AuSbO4 (C2/c) by DFT (r2SCAN) -> m*_DOS (electrons) 8.6 mₑ, conduction band effective density of states Nc at 300 K 6.3e+20 per cm³, CB1–CB2 separation 0.00 eV, effective mass of holes 7.5 mₑ, hole DOS effective mass 7.9 mₑ, effective DOS Nv (T = 300 K) 5.6e+20 per cm³
monoclinic cesium gallium chromium oxide (CsGaCr2O8) (C2/m) by DFT (r2SCAN) -> m*_DOS (electrons) 8.3 mₑ, conduction band effective density of states Nc at 300 K 6e+20 per cm³, CB1–CB2 separation 0.23 eV, effective mass of holes 3.6 mₑ, hole DOS effective mass 5.3 mₑ, effective DOS Nv (T = 300 K) 3.1e+20 per cm³
NaAg2InBr6 (R3) by r2SCAN+rVV10 -> m*_DOS (electrons) 0.34 mₑ, conduction band effective density of states Nc at 300 K 5.1e+18 per cm³, CB1–CB2 separation 1.85 eV, effective mass of holes 2.3 mₑ, hole DOS effective mass 7.0 mₑ, effective DOS Nv (T = 300 K) 4.7e+20 per cm³
Si(NH3)2F4·2NH3 (Cmce) by r2SCAN+rVV10 -> m*_DOS (electrons) 0.56 mₑ, conduction band effective density of states Nc at 300 K 1e+19 per cm³, CB1–CB2 separation 0.73 eV, effective mass of holes 6.0 mₑ, hole DOS effective mass 12 mₑ, effective DOS Nv (T = 300 K) 1e+21 per cm³
monoclinic C3 N6 Pr2 (C2/m) by DFT (r2SCAN) -> m*_DOS (electrons) 2.0 mₑ, conduction band effective density of states Nc at 300 K 7.2e+19 per cm³, CB1–CB2 separation 1.09 eV, effective mass of holes 2.2 mₑ, hole DOS effective mass 4.3 mₑ, effective DOS Nv (T = 300 K) 2.2e+20 per cm³
triclinic C14H20N2O10 (P-1) by r2SCAN+rVV10 -> m*_DOS (electrons) 9.5 mₑ, conduction band effective density of states Nc at 300 K 7.3e+20 per cm³, CB1–CB2 separation 0.15 eV, effective mass of holes 9.0 mₑ, hole DOS effective mass 8.8 mₑ, effective DOS Nv (T = 300 K) 6.5e+20 per cm³
trigonal ordered CdTe0.2Se0.8 (P3m1) by r2SCAN+rVV10 -> m*_DOS (electrons) 0.099 mₑ, conduction band effective density of states Nc at 300 K 7.8e+17 per cm³, CB1–CB2 separation 0.43 eV, effective mass of holes 0.80 mₑ, hole DOS effective mass 1.2 mₑ, effective DOS Nv (T = 300 K) 3.2e+19 per cm³
monoclinic rubidium potassium chromium fluoride (RbK2CrF6) (P21/c) by r2SCAN+U -> m*_DOS (electrons) 12 mₑ, conduction band effective density of states Nc at 300 K 1.1e+21 per cm³, gap to the next-higher conduction band in the same spin channel 0.00 eV, exchange splitting between the conduction band minima of the two spin channels 0.84 eV, hole DOS effective mass 30 mₑ, effective DOS Nv (T = 300 K) 4.1e+21 per cm³
Cs2SrBr3Cl (Immm) by r2SCAN+rVV10 -> m*_DOS (electrons) 0.40 mₑ, conduction band effective density of states Nc at 300 K 6.3e+18 per cm³, CB1–CB2 separation 0.56 eV, effective mass of holes 5.5 mₑ, hole DOS effective mass 7.5 mₑ, effective DOS Nv (T = 300 K) 5.1e+20 per cm³
monoclinic potassium sodium rhodium fluoride (KNa2RhF6) (P21/c) by DFT (r2SCAN) -> m*_DOS (electrons) 42 mₑ, conduction band effective density of states Nc at 300 K 6.9e+21 per cm³, CB1–CB2 separation 0.00 eV, effective mass of holes 37 mₑ, hole DOS effective mass 30 mₑ, effective DOS Nv (T = 300 K) 4.1e+21 per cm³
CuSnBr3 (C2/m) by r2SCAN+rVV10 -> m*_DOS (electrons) 1.2 mₑ, conduction band effective density of states Nc at 300 K 3.5e+19 per cm³, CB1–CB2 separation 0.59 eV, effective mass of holes 6.5 mₑ, hole DOS effective mass 8.9 mₑ, effective DOS Nv (T = 300 K) 6.6e+20 per cm³
triclinic C8H12BiCu2I5N4 (P-1) by r2SCAN+rVV10 -> m*_DOS (electrons) 7.3 mₑ, conduction band effective density of states Nc at 300 K 4.9e+20 per cm³, CB1–CB2 separation 0.00 eV, effective mass of holes 35 mₑ, hole DOS effective mass 14 mₑ, effective DOS Nv (T = 300 K) 1.3e+21 per cm³
rhombohedral cobalt hafnium fluoride (CoHfF6) (R-3m) by r2SCAN+U -> m*_DOS (electrons) 12 mₑ, conduction band effective density of states Nc at 300 K 1.1e+21 per cm³, gap to the next-higher conduction band in the same spin channel 1.10 eV, effective mass of holes 33 mₑ, hole DOS effective mass 28 mₑ, effective DOS Nv (T = 300 K) 3.7e+21 per cm³
monoclinic cadmium chromium fluoride (CdCrF5) (C2/c) by r2SCAN+U -> m*_DOS (electrons) 2.0 mₑ, conduction band effective density of states Nc at 300 K 6.9e+19 per cm³, gap to the next-higher conduction band in the same spin channel 0.72 eV, hole DOS effective mass 25 mₑ, effective DOS Nv (T = 300 K) 3.2e+21 per cm³, ΔE to next VB (same spin) 0.10 eV
rhombohedral strontium magnesium selenide (SrMgSe2) (R-3m) by r2SCAN+rVV10 -> m*_DOS (electrons) 1.0 mₑ, conduction band effective density of states Nc at 300 K 2.6e+19 per cm³, CB1–CB2 separation 1.06 eV, effective mass of holes 0.55 mₑ, hole DOS effective mass 0.62 mₑ, effective DOS Nv (T = 300 K) 1.2e+19 per cm³
cryolite-type sodium aluminum hexahydride by DFT (r2SCAN) -> m*_DOS (electrons) 0.44 mₑ, conduction band effective density of states Nc at 300 K 7.4e+18 per cm³, CB1–CB2 separation 0.82 eV, effective mass of holes 2.0 mₑ, hole DOS effective mass 2.4 mₑ, effective DOS Nv (T = 300 K) 9.1e+19 per cm³
monoclinic lanthanum silver tin telluride (LaAgSn2Te4) (P2/m) by r2SCAN+rVV10 -> m*_DOS (electrons) 0.31 mₑ, conduction band effective density of states Nc at 300 K 4.4e+18 per cm³, CB1–CB2 separation 0.86 eV, effective mass of holes 0.33 mₑ, hole DOS effective mass 1.4 mₑ, effective DOS Nv (T = 300 K) 3.9e+19 per cm³
monoclinic Al2 Br2 I6 Ti1 (C2/m) by r2SCAN+U+rVV10 -> m*_DOS (electrons) 15 mₑ, conduction band effective density of states Nc at 300 K 1.5e+21 per cm³, gap to the next-higher conduction band in the same spin channel 0.36 eV, hole DOS effective mass 13 mₑ, effective DOS Nv (T = 300 K) 1.2e+21 per cm³, ΔE to next VB (same spin) 0.09 eV
La2AsH3 (C2/m) by DFT (r2SCAN) -> m*_DOS (electrons) 0.72 mₑ, conduction band effective density of states Nc at 300 K 1.5e+19 per cm³, CB1–CB2 separation 0.45 eV, effective mass of holes 0.80 mₑ, hole DOS effective mass 1.3 mₑ, effective DOS Nv (T = 300 K) 3.8e+19 per cm³
orthorhombic As4 Ca3 Si1 (Pnma) by DFT (r2SCAN) -> m*_DOS (electrons) 1.8 mₑ, conduction band effective density of states Nc at 300 K 6e+19 per cm³, CB1–CB2 separation 0.05 eV, effective mass of holes 0.48 mₑ, hole DOS effective mass 1.3 mₑ, effective DOS Nv (T = 300 K) 3.8e+19 per cm³
Na3Sr2EuBiP2 (Amm2) by r2SCAN+rVV10 -> m*_DOS (electrons) 0.19 mₑ, conduction band effective density of states Nc at 300 K 2e+18 per cm³, gap to the next-higher conduction band in the same spin channel 0.43 eV, exchange splitting between the conduction band minima of the two spin channels 0.27 eV, effective mass of holes 8.1 mₑ, hole DOS effective mass 5.4 mₑ
trigonal thallium lead cerium chloride (TlPbCeCl6) (P-31c) by r2SCAN+U -> m*_DOS (electrons) 34 mₑ, conduction band effective density of states Nc at 300 K 4.9e+21 per cm³, gap to the next-higher conduction band in the same spin channel 0.00 eV, exchange splitting between the conduction band minima of the two spin channels 0.82 eV, hole DOS effective mass 24 mₑ, effective DOS Nv (T = 300 K) 3e+21 per cm³
BiRhTe (P213) by DFT (r2SCAN) -> m*_DOS (electrons) 2.8 mₑ, conduction band effective density of states Nc at 300 K 1.2e+20 per cm³, CB1–CB2 separation 0.00 eV, effective mass of holes 0.29 mₑ, hole DOS effective mass 1.5 mₑ, effective DOS Nv (T = 300 K) 4.7e+19 per cm³
tetragonal rubidium cobalt fluoride (Rb2CoF4) (I4/mmm) by r2SCAN+U -> m*_DOS (electrons) 31 mₑ, conduction band effective density of states Nc at 300 K 4.3e+21 per cm³, gap to the next-higher conduction band in the same spin channel 0.69 eV, effective mass of holes 26 mₑ, hole DOS effective mass 16 mₑ, effective DOS Nv (T = 300 K) 1.6e+21 per cm³
Mg3Si9B36C (R3m) by DFT (r2SCAN) -> m*_DOS (electrons) 0.94 mₑ, conduction band effective density of states Nc at 300 K 2.3e+19 per cm³, CB1–CB2 separation 0.52 eV, effective mass of holes 0.95 mₑ, hole DOS effective mass 2.2 mₑ, effective DOS Nv (T = 300 K) 8.4e+19 per cm³
rhombohedral Ba1 Cl1 S1 Tl1 (R3m) by r2SCAN+rVV10 -> m*_DOS (electrons) 0.42 mₑ, conduction band effective density of states Nc at 300 K 6.8e+18 per cm³, CB1–CB2 separation 1.70 eV, effective mass of holes 1.7 mₑ, hole DOS effective mass 1.8 mₑ, effective DOS Nv (T = 300 K) 5.8e+19 per cm³
triclinic Br3 H4 N1 Zn1 (P1) by r2SCAN+rVV10 -> m*_DOS (electrons) 0.39 mₑ, conduction band effective density of states Nc at 300 K 6.1e+18 per cm³, CB1–CB2 separation 0.81 eV, effective mass of holes 5.0 mₑ, hole DOS effective mass 4.7 mₑ, effective DOS Nv (T = 300 K) 2.6e+20 per cm³
monoclinic As1 H1 Rb2 Zn1 (P21/m) by r2SCAN+rVV10 -> m*_DOS (electrons) 0.68 mₑ, conduction band effective density of states Nc at 300 K 1.4e+19 per cm³, CB1–CB2 separation 0.34 eV, effective mass of holes 1.7 mₑ, hole DOS effective mass 6.7 mₑ, effective DOS Nv (T = 300 K) 4.3e+20 per cm³
monoclinic P1 Rh1 Te1 (P21/c) by DFT (r2SCAN) -> m*_DOS (electrons) 1.3 mₑ, conduction band effective density of states Nc at 300 K 3.8e+19 per cm³, CB1–CB2 separation 0.00 eV, effective mass of holes 0.33 mₑ, hole DOS effective mass 0.60 mₑ, effective DOS Nv (T = 300 K) 1.2e+19 per cm³
triclinic C16H14Cl2Mo2N6O5 (P-1) by r2SCAN+rVV10 -> m*_DOS (electrons) 12 mₑ, conduction band effective density of states Nc at 300 K 1.1e+21 per cm³, CB1–CB2 separation 0.56 eV, effective mass of holes 5.5 mₑ, hole DOS effective mass 6.0 mₑ, effective DOS Nv (T = 300 K) 3.7e+20 per cm³
monoclinic rubidium lanthanum indium oxide (Rb3La2InO6) (C2/m) by DFT (r2SCAN) -> m*_DOS (electrons) 0.45 mₑ, conduction band effective density of states Nc at 300 K 7.7e+18 per cm³, CB1–CB2 separation 1.57 eV, effective mass of holes 2.9 mₑ, hole DOS effective mass 9.1 mₑ, effective DOS Nv (T = 300 K) 6.9e+20 per cm³
Tl5Br4F (I4/mmm) by r2SCAN+rVV10 -> m*_DOS (electrons) 4.1 mₑ, conduction band effective density of states Nc at 300 K 2.1e+20 per cm³, CB1–CB2 separation 0.46 eV, effective mass of holes 0.75 mₑ, hole DOS effective mass 1.8 mₑ, effective DOS Nv (T = 300 K) 6.3e+19 per cm³